With r2SCAN-D4//PBE0-D3(BJ), we obtain for the gas-phase reaction SeH(SiH3) → SeH + SiH3 a bond dissociation enthalpy at 298 K of 306.3 kJ/mol.

Calculations on the gas-phase reaction ZrCl3(iPr-amd) → ZrCl3 + iPr-amd (iPr-amd: N,N'-diisopropylacetamidinato) with ωB97M-V//PBE0-D3(BJ) (remark: not checked against measurements) yield a bond dissociation enthalpy at 298 K of 464.7 kJ/mol, a Gibbs energy of reaction at 298 K and 1 bar of 405 kJ/mol, a Gibbs energy of reaction at 500 K and 1 bar of 363 kJ/mol and a Gibbs energy of reaction at 700 K and 1 bar of 321 kJ/mol.

Calculations on the gas-phase reaction LaCl2(OiPr) → LaCl2 + OiPr with ωB97M-V//PBE0-D3(BJ) (remark: not checked against measurements) yield a bond dissociation enthalpy at 298 K of 501.8 kJ/mol, a Gibbs energy of reaction at 298 K and 1 bar of 455 kJ/mol, a Gibbs energy of reaction at 500 K and 1 bar of 419 kJ/mol and a Gibbs energy of reaction at 700 K and 1 bar of 383 kJ/mol.

With ωB97M(2)//PBE0-D3(BJ), we obtain for the gas-phase reaction SnMe3F → SnMe3 + F a bond dissociation enthalpy at 298 K of 520.2 kJ/mol.

With ωB97M(2)//PBE0-D3(BJ), we obtain for the gas-phase reaction Zr(NMe2)2(OiPr)2 → Zr(NMe2)(OiPr)2 + NMe2 (remark: not checked against measurements) a bond dissociation enthalpy at 298 K of 359.7 kJ/mol.

With CCSD(T)//PBE0-D3(BJ), we obtain for the gas-phase reaction Hf(OMe)4(NH3) → Hf(OMe)4 + NH3 (remark: not checked against measurements) a bond dissociation enthalpy at 298 K of 57.6 kJ/mol.

Calculations on the gas-phase reaction BH3(OH2) → BH3 + H2O with CCSD(T)//PBE0-D3(BJ) yield a bond dissociation enthalpy at 298 K of 46.4 kJ/mol.

With PBE0-D3(BJ), we obtain for the gas-phase reaction TaCl4(OEt) → TaCl3(OEt) + Cl a bond dissociation enthalpy at 298 K of 378.3 kJ/mol and a reaction entropy at 298 K and 1 bar of 141 J/(mol K).

Calculations on the gas-phase reaction MgCp(OMe) → MgCp + OMe with PBE0-D3(BJ) (remark: not checked against measurements) yield a bond dissociation enthalpy at 298 K of 365.7 kJ/mol and a reaction entropy at 298 K and 1 bar of 151 J/(mol K).

With r2SCAN-D4//PBE0-D3(BJ), we obtain for the gas-phase reaction Ba(thd)2 → Ba(thd) + thd (thd: 2,2,6,6-tetramethyl-3,5-heptanedionato) (remark: not checked against measurements) a bond dissociation enthalpy at 298 K of 466.3 kJ/mol.

Calculations on the gas-phase reaction VO(NEtMe)3 → VO(NEtMe)2 + NEtMe with ωB97M(2)//PBE0-D3(BJ) (remark: not checked against measurements) yield a bond dissociation enthalpy at 298 K of 312.6 kJ/mol.

Calculations on the gas-phase reaction Zr(NEt2)4 → Zr(NEt2)3 + NEt2 with r2SCAN-D4//PBE0-D3(BJ) (remark: not checked against measurements) yield a bond dissociation enthalpy at 298 K of 336.9 kJ/mol.

Calculations on the gas-phase reaction SnMe2(OMe)2 → SnMe(OMe)2 + Me with PBE0-D3(BJ) yield a bond dissociation enthalpy at 298 K of 274.0 kJ/mol and a reaction entropy at 298 K and 1 bar of 163 J/(mol K).

With ωB97M-V//PBE0-D3(BJ), we obtain for the gas-phase reaction B(NMe2)(OiPr)2 → B(NMe2)(OiPr) + OiPr (remark: not checked against measurements) a bond dissociation enthalpy at 298 K of 542.1 kJ/mol, a Gibbs energy of reaction at 298 K and 1 bar of 479 kJ/mol, a Gibbs energy of reaction at 500 K and 1 bar of 433 kJ/mol and a Gibbs energy of reaction at 700 K and 1 bar of 388 kJ/mol.

Calculations on the gas-phase reaction Sc(dmp)3 → Sc(dmp)2 + dmp (dmp: 3-dimethylaminopropyl) with PBE0-D3(BJ) (remark: not checked against measurements; the functionals disagree widely) yield a bond dissociation enthalpy at 298 K of 302.1 kJ/mol and a reaction entropy at 298 K and 1 bar of 248 J/(mol K).

With r2SCAN-D4//PBE0-D3(BJ), we obtain for the gas-phase reaction SeH(NCO) → SeH + NCO (remark: not checked against measurements) a bond dissociation enthalpy at 298 K of 236.6 kJ/mol.

With CCSD(T)//PBE0-D3(BJ), we obtain for the gas-phase reaction Ge2H6 → GeH3 + GeH3 a bond dissociation enthalpy at 298 K of 293.6 kJ/mol.

With PBE0-D3(BJ), we obtain for the gas-phase reaction Fe(CO)4(CNMe) → Fe(CO)3(CNMe) + CO (CNMe: methyl isocyanide) (remark: this method missed its lab check; a ground state's spin is unsure) a bond dissociation enthalpy at 298 K of 159.5 kJ/mol and a reaction entropy at 298 K and 1 bar of 201 J/(mol K).

Calculations on the gas-phase reaction Ru(PhEt)(chd) → Ru(chd) + PhEt (PhEt: ethylbenzene, chd: 1,3-cyclohexadiene) with ωB97M(2)//PBE0-D3(BJ) (remark: not checked against measurements; far from the other functionals) yield a bond dissociation enthalpy at 298 K of 363.6 kJ/mol.

Calculations on the gas-phase reaction Ni(dmamp)2 → Ni(dmamp) + dmamp (dmamp: 1-dimethylamino-2-methyl-2-propoxo) with PBE0-D3(BJ) (remark: not checked against measurements; a ground state's spin is unsure) yield a bond dissociation enthalpy at 298 K of 413.2 kJ/mol and a reaction entropy at 298 K and 1 bar of 254 J/(mol K).

Calculations on the gas-phase reaction NH2Cl → NH2 + Cl with ωB97M(2)//PBE0-D3(BJ) (remark: not checked against measurements) yield a bond dissociation enthalpy at 298 K of 255.5 kJ/mol.

Calculations on the gas-phase reaction BCl2I → BClI + Cl with r2SCAN-D4//PBE0-D3(BJ) (remark: not checked against measurements) yield a bond dissociation enthalpy at 298 K of 473.3 kJ/mol.

With ωB97M-V//PBE0-D3(BJ), we obtain for the gas-phase reaction YCp3(NMe3) → YCp3 + NMe3 (remark: not checked against measurements) a bond dissociation enthalpy at 298 K of 64.2 kJ/mol, a Gibbs energy of reaction at 298 K and 1 bar of 12 kJ/mol, a Gibbs energy of reaction at 500 K and 1 bar of -23 kJ/mol and a Gibbs energy of reaction at 700 K and 1 bar of -56 kJ/mol.

With PBE0-D3(BJ), we obtain for the gas-phase reaction Mg(acac)2(py) → Mg(acac)2 + pyridine (acac: acetylacetonato, py: pyridine) (remark: not checked against measurements) a bond dissociation enthalpy at 298 K of 60.3 kJ/mol and a reaction entropy at 298 K and 1 bar of 158 J/(mol K).